crystal, case, method, remark, result
α-cristobalite SiO₂(101) (4.9 single silanols per nm²) with adsorbed Ni(PF₃)₄, "undissociated, 0.61 molecules/nm²", r²SCAN+rVV10, -, shortest donor-H-to-acceptor distance in O-H···F hydrogen bonds from the surface 2.16 angstrom; largest-magnitude change in P-F bond length on adsorption (signed) 0.017 angstrom
"SiMe3(OMe) adsorbed on hydroxylated α-Al2O3(0001), with 15.3 bridging OH per nm²", "undissociated, 0.73 molecules/nm²", r²SCAN+rVV10, -, "shortest O-H···O hydrogen bond length, from surface H to acceptor O 1.95 angstrom; largest-magnitude change in Si-O bond length on adsorption (signed) 0.016 angstrom; largest-magnitude change in C-O bond length on adsorption (signed) 0.016 angstrom; largest-magnitude change in Si-C bond length on adsorption (signed) -0.013 angstrom"
"amorphous Si₃N₄ with 4.3 NH₂ and 4.3 NH per nm², with adsorbed H₂O₂", "undissociated, 0.86 molecules/nm²", r²SCAN+rVV10, "one small patch, and a learned potential made the glass; the surface is metastable, as it has a lower form", d_min(H···N) for O-H···N hydrogen bonds donated by the adsorbate 1.73 angstrom; largest-magnitude change in O-H bond length on adsorption (signed) 0.040 angstrom; maximum change in O–O bond length upon adsorption 0.004 angstrom
"SiMe3(OMe) adsorbed on TiN(111), with a full layer of O in the places of the next N, and H on one O in three", "undissociated, 1.08 molecules/nm²", r²SCAN+rVV10, an idealized termination, "shortest O-H···O hydrogen bond length, from surface H to acceptor O 1.65 angstrom; largest-magnitude change in Si-O bond length on adsorption (signed) 0.023 angstrom; largest-magnitude change in C-O bond length on adsorption (signed) 0.018 angstrom"